With r²SCAN+rVV10, we obtain for HgBe₂S₃ [Fdd2] a volume of 17 Å³/atom.

Calculations on Co5Ir3 [C2/c] with r2SCAN yield a bulk modulus B of 257 GPa.